| crystal | symmetry | theory | splitting of the top two valence bands [eV] |
|---|---|---|---|
| Rb2CuSbCl6 | Fm-3m | r²SCAN+rVV10 | 0.57 |
| C13H12AgN3S2 | P-1 | r²SCAN+rVV10 | 0.01 |
| SrLa4Si3O13 | P63 | r²SCAN | 0.20 |
| rubidium gold hydride RbAuH2 | I4/mcm | r²SCAN | 0.88 |
| PrSiP3 | Pna21 | r²SCAN | 0.00 |
| thallium cadmium tin selenide Tl2CdSnSe4 | I-42m | r²SCAN+rVV10 | 0.94 |
| tin tetrafluoride | Cmmm | r²SCAN+rVV10 | 0.10 |
| BaCaZnSn | F-43m | r²SCAN | 0.90 |
| strontium bismuth sulfide SrBi2S4 | R-3m | r²SCAN+rVV10 | 0.72 |
| francium lithium cadmium sulfide FrLiCdS2 | I-4m2 | r²SCAN+rVV10 | 0.02 |
| barium lutetium silver sulfide Ba2LuAg5S6 | C2/m | r²SCAN | 0.33 |
| actinium cadmium phosphide AcCd3P3 | P63/mmc | r²SCAN+rVV10 | 0.00 |
| calcium tin sulfide CaSn2S4 | Pnma | r²SCAN+rVV10 | 0.00 |
| sodium uranium tungsten oxide Na2UW2O10 | P-1 | r²SCAN | 0.16 |
| bismuth palladium bromide Bi14PdBr16 | P-1 | r²SCAN+rVV10 | 0.06 |
| rubidium sodium aluminum hydride RbNa2AlH6 | R3 | r²SCAN | 0.00 |
| sodium lanthanum tin sulfide Na3La3SnS8 | R-3m | r²SCAN+rVV10 | 0.00 |
| LuSeF | Pnma | r²SCAN | 0.36 |
| C11H8FNO | P-1 | r²SCAN+rVV10 | 0.07 |
| Ca3USc2As6 | C2/m | r²SCAN | 0.00 |
| strontium scandium gallium selenide Sr2ScGaSe5 | Cmc21 | r²SCAN+rVV10 | 0.01 |
| strontium nickel oxide Sr4NiO6 | R-3c | r²SCAN+U | 0.00 |
| Cs2PdBr2Cl2 | Cmmm | r²SCAN+rVV10 | 0.09 |
| lanthanum lutetium oxide | Pnma | r²SCAN | 0.00 |
| CsRbGeOS2 | C2/m | r²SCAN+rVV10 | 0.01 |
| BaAg2SiSe2S2 | Fmm2 | r²SCAN+rVV10 | 1.22 |
| In2SnS4 | Pnma | r²SCAN | 0.04 |
| Li5SbS3I2 | Pnnm | r²SCAN | 0.00 |
| LiCu2PSe4 | I-42m | r²SCAN | 0.00 |
| Y4N2Te2S | C2/m | r²SCAN | 0.38 |
| sodium lithium palladium selenide NaLiPdSe2 | Cmc21 | r²SCAN | 0.08 |
| sodalite-type Ca4Al6O12Te | - | r²SCAN | 0.00 |